First-principles data

Compound, Case, Method, Remark, 0 K thermochemical threshold energy [eV]
gas-phase dissociative electron attachment e⁻ + AcOMe → CH3OCO⁻ + CH3, parent molecule: methyl acetate, CCSD(T)//ωB97X-D3(BJ), not checked against measurements, 2.66
gas-phase EI fragmentation SnH₂F₂ + e⁻ → [SnHF₂]⁺ + H + 2e⁻, -, B2GP-PLYP-D3(BJ)//ωB97X-D3(BJ), not checked against measurements, 11.96
gas-phase electron-impact dissociative ionization TaS + e⁻ → S⁺ + Ta + 2e⁻, -, B2GP-PLYP-D3(BJ)//ωB97X-D3(BJ), "not checked against measurements; includes a large, rough spin-orbit shift; a ground state's spin is unsure; an atom's spin-orbit lowering may be too small", 15.83
gas-phase dissociative electron attachment e⁻ + AlMe(NMe2) → AlMe + NMe2⁻, -, CCSD(T)//ωB97X-D3(BJ), not checked against measurements, 1.89